crystal & symmetry & case & method & remark & surface energy [J/m²] \\
\hline
NbFe4Si2 & P42/mnm & (310) surface & r2SCAN & - & 2.2 \\
rhombohedral BaIn$_{2}$Sn$_{2}$Sb$_{2}$ & R$\bar{3}$m & (01$\bar{1}$8) facet & r2SCAN+rVV10 & perhaps lowered by a distortion & 0.6 \\
hexagonal CaScCCl & P6$_{3}$mc & (21$\bar{3}$0) facet & r2SCAN & - & 1.0 \\
trigonal Ta$_{2}$NbCo$_{9}$ & P$\bar{3}$m1 & (20$\bar{2}$1) facet & r2SCAN & - & 2.5 \\
monoclinic Na$_{5}$LiB$_{6}$O$_{12}$ & C2 & (11$\bar{1}$) facet & r2SCAN & - & 0.4 \\
cubic Ca$_{2}$MnAl$_{3}$ & P4$_{3}$32 & (111) facet & r2SCAN & - & 1.0 \\
C14 Laves phase NbFe2 & P63/mmc & (11-22) surface & r2SCAN & - & 2.7 \\
orthorhombic TaPtAs & Pnma & (112) facet & PBEsol & - & 1.0 \\
trigonal Mg$_{2}$SiO$_{4}$ (dimagnesium silicate) & P$\bar{3}$m1 & (11$\bar{2}$1) facet & r2SCAN & may be polar & 1.6 \\
cubic S (elemental sulfur) & Pa$\bar{3}$ & (210) facet & r2SCAN+D4 & - & 0.1 \\
cubic ordered NbMn$_{2}$Sn$_{0.75}$Ge$_{0.25}$ & Pm$\bar{3}$m & (210) facet & r2SCAN & - & 1.5 \\
trigonal ZnGaAlAs$_{2}$S & P3m1 & (11$\bar{2}$0) facet & r2SCAN & - & 0.7 \\
cubic SiF$_{4}$ (silicon(IV) fluoride) & I$\bar{4}$3m & (310) facet & r2SCAN+rVV10 & - & 0.1 \\
monoclinic SrMn$_{3}$O$_{4}$ & Cc & (001) facet & r2SCAN+U & - & 0.9 \\
Cu6B12O25 & C2 & (100) surface & r2SCAN & - & 1.7 \\
tetragonal TiFe$_{4}$Si$_{3}$ & P4/mmm & (100) facet, spin polarization neglected & r2SCAN & may be polar & 2.5 \\
Mn4Ir3Al4 & P4/mmm & (113) surface & r2SCAN & - & 1.8 \\
cubic V$_{3}$WFe$_{8}$Ga$_{4}$ & Pm$\bar{3}$m & (210) facet & r2SCAN & - & 2.4 \\
BeInAl2SiN5 & P21 & (10-2) surface & r2SCAN & - & 2.0 \\
monoclinic La$_{5}$Cr$_{5}$O$_{14}$ & C2 & (512) facet & r2SCAN+U & - & 1.3 \\
MgMnNi4 intermetallic & #216 & (211) surface & r2SCAN & - & 2.0 \\
AlPO4 & P2 & (110) surface & r2SCAN & perhaps lowered by a distortion & 0.9 \\
LaMn2Si2 & I4/mmm & (104) surface & r2SCAN & - & 1.3 \\
tetragonal SrYCuFeO$_{5}$ & P4/nmm & (113) facet & r2SCAN+U & may be polar & 1.1 \\
triclinic Na$_{4}$CdO$_{3}$ & P$\bar{1}$ & (1$\bar{1}$0) facet & r2SCAN+rVV10 & - & 0.6 \\
Li2TaO3(OH) & I-4 & (100) surface & r2SCAN & - & 0.6 \\
hexagonal SrTiSi$_{4}$N$_{7}$ & P6$_{3}$mc & (10$\bar{1}$0) facet & r2SCAN & - & 1.9 \\
hexagonal MgV$_{2}$B$_{6}$ & P6$_{3}$/mmc & (11$\bar{2}$2) facet & PBEsol & - & 2.9 \\
tetragonal CoZn$_{2}$Sn & P4$_{2}$/mnm & (101) facet, spin polarization neglected & PBEsol & - & 1.2 \\
tetragonal Mn$_{4}$WN$_{5}$ & I$\bar{4}$ & (120) facet & r2SCAN & - & 1.6 \\
HfVPd6 intermetallic & #225 & (100) surface & r2SCAN & - & 2.0 \\
rhombohedral BaPd$_{6}$TiSe$_{2}$S$_{6}$ & R$\bar{3}$ & (01$\bar{1}$2) facet & r2SCAN & - & 0.7 \\